ScZn$_3$GaO$_6$ (space group R3m, no. 160) by r2SCAN → computed widest gap in the density of states around E$_F$ 2.138 eV, computed E$_{gap}$ (HOMO-LUMO) 2.138 eV
CoCu3Al4 (space group P4/mmm), Hg substituting for Al (next to 6 Al and 8 Cu), 1 in 16 by r2SCAN → unit-cell edge length a 2.915 Å, c-axis lattice parameter 11.98 Å, doped-site bond distance d$_{avg}$, averaged over the 14 nearest neighbours 2.821 Å, atomic volume change ΔΩ/Ω$_0$ 1.657 %
YAgCuIn (space group F$\bar{4}$3m, no. 216), neutral Cu-on-Ag antisite defect, 32-atom supercell, referenced to the pure elements by HSE06 (remark: doubtful: it includes the strain energy of another functional's geometry) → formation enthalpy -0.1 eV
HfTa5C5 (space group C2/m), neutral B interstitial, 33-atom cell by r2SCAN → density of electronic states g(E) within roughly 0.4 eV on either side of the Fermi level 0.284 states/eV per atom
Pt$_{13}$Ag$_3$ (space group Amm2, no. 38), neutral Pt-on-Ag antisite defect (next to 2 Ag and 10 Pt), supercell size: 32 atoms, chemical potential limit: Pt-rich by r2SCAN → formation enthalpy 0.2 eV
Co$_8$Fe$_5$RuNi$_2$ (space group Fmm2, no. 42) by PBEsol → V/N 11 Å3/atom
Ta$_5$Co (space group Cmmm, no. 65) by r2SCAN → density of electronic states g(E) within roughly 0.2 eV on either side of the Fermi level 0.863 states/eV per atom
VOF2 (space group Imm2) by HSE06+D3 → unit-cell edge length a 3.019 Å, lattice parameter b 8.758 Å, c-axis lattice parameter 3.731 Å, calculated density 3.533 g/cc, ⟨d$_{NN}$⟩ 1.780 Å, mean spacing of neighbouring layers 4.379 Å [expt.: VOF2 (phase not stated): density 3.396 g/cm³ (293 K, pycnometry)]
V$_5$Pd$_7$ (space group C2/m, no. 12) by PBEsol → compression modulus 220 GPa
Y$_2$Ga$_6$As$_7$N (space group Amm2, no. 38) by r2SCAN (remark: doubtful: the cell and its end members may not have kept one structure) → energy of mixing ΔE$_{mix}$ (reference states: YGa$_3$N$_4$ and YGa$_3$As$_4$, both in space group Pmm2) 105.9 meV/atom
In$_2$Ga$_2$S$_3$Te (space group Pm, no. 6), Mg on the In site (6-fold site), 1 of 8 replaced by r2SCAN → substitution energy -0.2 eV
PtCu$_3$ (space group Pm$\bar{3}$m, no. 221), W on the Pt site, 1 of 8 replaced by HSE06 → density of electronic states g(E) within roughly 0.4 eV on either side of the Fermi level 0.306 states/eV per atom
Hf$_2$CSe MAX phase, neutral Hf vacancy, 32 atoms/cell by HSEsol → density of electronic states g(E) within roughly 0.4 eV on either side of the Fermi level 0.178 states/eV per atom
Zr$_3$NbGa$_2$C$_2$ (space group P3m1, no. 156) by r2SCAN → E$_f$ -0.8 eV per atom
In$_4$PAs$_3$ (0 1 0) (space group Cm, no. 8), 4.3 Å thick film by LDA → computed VBM–CBM gap 1.6 eV
La$_2$Ir$_6$Zn (space group P$\bar{3}$m1, no. 164) by PET-OMAD-S (machine-learned potential) → E$_f$ -0.2 eV per atom